4H-SiC (P63mc), Zn on Si's site, on the hexagonal site of Si, net spin 2 μB at charge 0 and 1 μB at charge -1, in a metastable form at charge 0 and -1; DD-r2SCAN (remark: the spin is unsure); (0/−1) charge transition level above the VBM 0.87 eV; (0/−1) charge transition level below the CBM 2.64 eV
Ge4SeS3 (P-1), Pt dopant on a Ge site (Pt_{Ge}), ordered alloy, host site 2i (neighbors: 2 × S, 1 × Se, ⟨d⟩ = 2.48 Å); DD-RSH-CAM (remark: spin-orbit coupling matters here, and is left out; less sure for a partly filled d or f shell; a charge may not be stable); (+1/0) charge transition level above the VBM 0.05 eV; (+1/0) charge transition level below the CBM 1.52 eV
cubic BN (F-43m) with S on 6.25% of the N sites (5.3×10²¹ cm⁻³), periodic array of neutral dopants, at the undoped r2SCAN lattice, no spin-orbit coupling; LAK on r2SCAN geometries (remark: the same calculation in HSE06 missed its lab check); computed doping-induced band gap change between the host-like band edges -0.554 eV
carbon (C) (Fd-3m), N-H pair (N_{C}–H_{i}), charge +1, C3v symmetry, local vibrational mode: the only one, mainly a stretch of N-H; r2SCAN (remark: rough, as the stretch pulls hard on its neighbours); change in harmonic wavenumber upon deuteration at the defect's H site -733.0 cm-1; harmonic H/D frequency ratio with the defect's H replaced by D 1.393